First-principles data

r²SCAN gives Ag2GaBS4 in I-4 a maximum effective transverse piezoelectric stress constant of a clamped thin film of 0.51 C m⁻² and a max. energy harvesting FoM of 3.1 GPa.